Simulation summary

Q: What does full matrix elements in PBEsol, on HSE06's bands give for HgCd2S3 (space group Cc)?
A: The electron mobility μ_e (full matrix elements) is 640 cm² V⁻¹ s⁻¹ and the mobility of holes computed using the full matrix elements is 42 cm² V⁻¹ s⁻¹.

Q: What does full matrix elements in PBEsol, on HSE06's bands give for trigonal ordered Ga0.5Al0.5N (space group P3m1)?
A: The electron mobility μ_e (full matrix elements) is 1100 cm² V⁻¹ s⁻¹.

Q: What does full matrix elements in PBEsol, on HSE06's bands give for tetragonal Li2WS4 (space group P-42m)?
A: The electron mobility μ_e (full matrix elements) is 35 cm² V⁻¹ s⁻¹.

Q: What does full matrix elements in PBEsol, on HSE06's bands give for tetragonal ordered Mg0.25Zn0.75Te (space group I-42m)?
A: The electron mobility μ_e (full matrix elements) is 870 cm² V⁻¹ s⁻¹.

Q: What does full matrix elements in PBEsol, on HSE06's bands give for NaScTe2 (space group R-3m)?
A: The electron mobility μ_e (full matrix elements) is 50 cm² V⁻¹ s⁻¹.

Task: estimate the full matrix elements in PBEsol, on HSE06's bands result for SrAs2O6 (space group P-31m).
Answer: electron mobility μ_e (full matrix elements) 65 cm² V⁻¹ s⁻¹

Q: What does full matrix elements in PBEsol, on HSE06's bands give for tetragonal ordered Sc0.5In0.5N (space group P-4m2)?
A: The electron mobility μ_e (full matrix elements) is 740 cm² V⁻¹ s⁻¹.

Q: What does full matrix elements in PBEsol, on HSE06's bands give for tetragonal Zn3BeO4 (space group I-42m)?
A: The electron mobility μ_e (full matrix elements) is 240 cm² V⁻¹ s⁻¹.

Task: estimate the full matrix elements in PBEsol, on HSE06's bands result for tetragonal Zn2GeSe4 (space group I-42m).
Answer: electron mobility μ_e (full matrix elements) 380 cm² V⁻¹ s⁻¹ and mobility of holes computed using the full matrix elements 37 cm² V⁻¹ s⁻¹

Q: What does full matrix elements in PBEsol, on HSE06's bands give for Cd3BeS4 (space group I-42m)?
A: The electron mobility μ_e (full matrix elements) is 320 cm² V⁻¹ s⁻¹.

Task: estimate the full matrix elements in PBEsol, on HSE06's bands result for chalcopyrite LiInTe2 (carriers: electrons).
Answer: electron mobility μ_e (full matrix elements) 300 cm² V⁻¹ s⁻¹

Q: What does full matrix elements in PBEsol, on HSE06's bands give for AgCd2AlTe4 (space group I-42m)?
A: The electron mobility μ_e (full matrix elements) is 1000 cm² V⁻¹ s⁻¹.

Q: What does full matrix elements in PBEsol, on HSE06's bands give for tetragonal ZnBeTe2 (space group P-4m2)?
A: The electron mobility μ_e (full matrix elements) is 290 cm² V⁻¹ s⁻¹.

Q: What does full matrix elements in PBEsol, on HSE06's bands give for K4BeAs2 (space group R-3m)?
A: The electron mobility μ_e (full matrix elements) is 95 cm² V⁻¹ s⁻¹.

Q: What does full matrix elements in PBEsol, on HSE06's bands give for cubic SrNd2O4 (space group Fd-3m)?
A: The electron mobility μ_e (full matrix elements) is 80 cm² V⁻¹ s⁻¹.

Task: estimate the full matrix elements in PBEsol, on HSE06's bands result for cubic PdSnS (space group P2_13).
Answer: electron mobility μ_e (full matrix elements) 63 cm² V⁻¹ s⁻¹